S at the Σ9 (114)[1-10] symmetric tilt grain boundary in bcc Mo (interstitial, 4.75 solute atoms per nm²) was studied in PBEsol + Landauer transport (remark: the same calculation in r2SCAN missed its lab check on pure metals' clean boundaries; the solute changed the boundary's structure; may not be converged), where its ΔγGB (specific resistance change from the clean GB) equals 0.319 fΩ m², its area-normalized resistance equals 1.16 fΩ m², its R̄ equals 59.4 % and its Landauer conductance divided by cross-sectional area equals 0.5134 ×10¹⁵ S/m².